First-principles data

cesium hexafluoroaurate (CsAuF₆) (space group R3̄m, #166) by PBEsol => lowest zone-center optical phonon frequency (negative if imaginary) -28.13 1/cm
4Hb-TaS2 (space group P63/mmc), +1% biaxial strain in the (0001) plane, other dimensions held by r2SCAN+D3(BJ) => lowest zone-center optical phonon frequency (negative if imaginary) 18.86 1/cm